DFT results

| compound | space group | theory | remark | result |
|---|---|---|---|---|
| NaCl-type TbN | - | revTPSS | doubtful | density of states N(E) averaged over approximately EF ± 0.2 eV 0.645 states/eV per atom; spin polarization ratio near the Fermi energy -86.18 % |
| cubic Mg₄SnSiO₈ | F4̄3m | GGA-PBE | - | electron effective mass 0.33 m₀ |
| orthorhombic AlB₇As₈ | Pmm2 | PET-MAD-S 1.6+D3(BJ) (machine-learned potential) | - | lowest optical phonon frequency at Γ (imaginary shown as negative) -134.3 cm^-1 |
| trigonal B₂NP | P3m1 | DFT-LDA | - | V/N 8.5 Å³/atom |